Calculated properties

Calculations on orthorhombic Ge2Pd4Si2Ti2Zr in Immm with DFT (r2SCAN) yield an E_form of -0.78 eV/atom.

With MS-B86bl, we obtain for orthorhombic Ca3LaSe4 in Cmmm (remark: doubtful: it includes the strain energy of another functional's geometry) an E_form of -1.99 eV/atom.

With hybrid DFT (HSE06), we obtain for orthorhombic Ba4SSe3 in Cmmm an E_form of -2.30 eV/atom.

With QSGW, we obtain for rhombohedral AuF2Li in R-3m a theoretical minimum direct energy gap of 4.798 eV.